Simulation summary

orthorhombic GeSiO₄ (space group Cmmm), uniaxially strained by +3% along [010] by DFT (LDA) (remark: doubtful: it includes the strain energy of another functional's geometry) => energy difference ΔE with respect to the unstrained lattice 18.85 meV atom⁻¹
rhombohedral SnGeSeTe (space group R3m), uniaxially strained by +2% along [0001] by vdW-DF-cx => energy difference ΔE with respect to the unstrained lattice 1.188 meV atom⁻¹, uniaxial stress (+ tensile, − compressive) 0.730 GPa
rhombohedral BaTiO3 (space group R3m), -1.5% biaxial strain in the (0001) plane by rigid-ion Morse (force field) (remark: doubtful) => energy difference ΔE with respect to the unstrained lattice 7.125 meV atom⁻¹, average in-plane stress (tensile positive) -6.093 GPa
trigonal CdMgSSe (space group P3m1), uniaxially strained by +1% along [11̄00] by CHGNet 0.3.0 (machine-learned potential) => energy difference ΔE with respect to the unstrained lattice 0.126 meV atom⁻¹, uniaxial stress (+ tensile, − compressive) 0.167 GPa
hexagonal In₂SeS (space group P6̄m2), biaxial ε_∥ = +1.6%, (0001) plane by PBE+D3(BJ) => energy difference ΔE with respect to the unstrained lattice 3.004 meV atom⁻¹, average in-plane stress (tensile positive) 1.244 GPa
monoclinic Zn₂SiGeP₄ (space group Pc), biaxial ε_∥ = +2.4%, (010) plane by PET-OMat-S+D3(BJ) (machine-learned potential) => energy difference ΔE with respect to the unstrained lattice 12.21 meV atom⁻¹, average in-plane stress (tensile positive) 4.092 GPa
rutile-type ZrO2 (space group P42/mnm), -2.4% biaxial strain in the (100) plane by PET-OMat-S+D3(BJ) (machine-learned potential) => energy difference ΔE with respect to the unstrained lattice 13.29 meV atom⁻¹, average in-plane stress (tensile positive) -6.898 GPa
trigonal WSSe (space group P3̄m1), biaxial ε_∥ = -2%, (0001) plane by PBE+D3(BJ) => energy difference ΔE with respect to the unstrained lattice 13.36 meV atom⁻¹, average in-plane stress (tensile positive) -5.782 GPa
LiSbTi2S6 (space group R3), +1.5% uniaxial strain along [0001], other dimensions held by DFT-PBE => energy difference ΔE with respect to the unstrained lattice 0.953 meV atom⁻¹, uniaxial stress (+ tensile, − compressive) 1.063 GPa
tetragonal YScIn₂N₄ (space group I4/mmm), +3% [001]/[100] shear strain by SevenNet-l3i5 (machine-learned potential) => energy difference ΔE with respect to the unstrained lattice 3.216 meV atom⁻¹, shear stress 2.613 GPa
cubic diamond (C), (001) biaxial strain, ε_∥ = +3%, ε_⊥ = 0 by GFN1-xTB (tight binding) => energy difference ΔE with respect to the unstrained lattice 39.12 meV atom⁻¹, average in-plane stress (tensile positive) 35.37 GPa
orthorhombic TiSnS₄ (space group Imma), uniaxially strained by -0.5% along [001] by DFT (LDA) => energy difference ΔE with respect to the unstrained lattice 0.076 meV atom⁻¹, uniaxial stress (+ tensile, − compressive) -0.244 GPa